r2SCAN run on Hf3Fe2Ni in P4/mmm finished: normalized volume derivative of the magnetic moment, (V/M)(dM/dV) = 2.64, bulk modulus of elasticity = 153 GPa
r2SCAN run on Cu4ZnAl3 in Pmma finished: 3d-projected local density of states at the Fermi level per eV per copper atom = 0.054, 3d-projected local density of states at the Fermi level per eV per zinc atom = 0.007, 3p-projected local density of states at the Fermi level per eV per aluminum atom = 0.23
r²SCAN+rVV10 run on C15H15NO3S in P-1, #2 finished: heat of formation = -0.19 eV/atom
r²SCAN+U run on K2Mn3F8 in C2/m finished: c-axis hole mass mh,c = 3.3 m_e, hole mass along the b-axis = 12 m_e
r2SCAN run on TiIr in Amm2 finished: lightness in the CIE L*a*b* color space = 78, redness (a*) = 1, CIELAB b* = 0.00, chroma C* = 1
r²SCAN+rVV10 run on Ca3SbP in Cmcm, #63 finished: linear pressure coefficient of Eg = -7.4 meV/GPa, calculated volume deformation potential of the band gap aV = 0.32 eV, calculated volume deformation potential of the minimum direct band gap = -0.35 eV, bulk modulus of elasticity = 43.7 GPa
r²SCAN+rVV10 run on Cs3Dy3HfS8 in R-3m, #166 finished: energy separation ΔE to the next valence band = 0.00 eV
r²SCAN+U run on Sr2CrNpO6 in I4/m finished: me* = 14.00 m_e